DFT results

At the DFT-r2SCAN level, an O atom (bonded to 1 In, 1 Ga and 2 Zn; 2.95 Å from the defect) at an O vacancy (charge 0; the missing O was bonded to 2 Ga and 1 Zn; nearest metals Zn at 1.4 Å, Ga at 1.7 Å, Ga at 2.8 Å, Ga at 3.6 Å and In at 3.7 Å) in underdense amorphous InGaZnO4 of density 5.24 g/cm³ (remark: not checked against measurements; a learned potential made the glass; with the core hole its sign may differ) shows an initial-state ΔBE(O 1s) vs. the O mean in the defect-free film of -0.19 eV and an initial-state contribution to the O 1s binding energy shift, referenced to the same atom with no defect present of -0.16 eV.